Simulation summary

Within HSE06@PBE, zinc-blende InP (space group F-43m, No. 216) is found to have a calculated largest gap near EF of 1.066 eV and a calculated electronic gap between occupied and empty levels of 1.066 eV. In experiments on it, the band gap is 1.35 eV (300 K). The (110) face of FeCoMn2 intermetallic (space group F-43m, No. 216) (4.0 Å film) was studied in PBE, where its surface energy equals 2.36 J/m2.